crystal; space group; method; magnetic moment per atom [μ_B/atom]
magnesium indium telluride (MgIn2Te4); P-42m, tetragonal; r²SCAN+rVV10; 0.00
BiB3SeS5; P21/c, monoclinic; r²SCAN+rVV10; 0.00
Cs2TiH6; R32; DFT-r2SCAN; 0.00
NiSiP4; P2/m, monoclinic; DFT-r2SCAN; 0.00
SnGeSe3; Cmc21, orthorhombic; DFT-r2SCAN; 0.00
ordered Ga0.5Al0.5Br2; I-42m, tetragonal; r²SCAN+D4; 0.00
TaOsGe; F-43m, cubic; DFT-r2SCAN; 0.00
Ba2Ca2TlAs; P4mm, tetragonal; DFT-r2SCAN; 0.00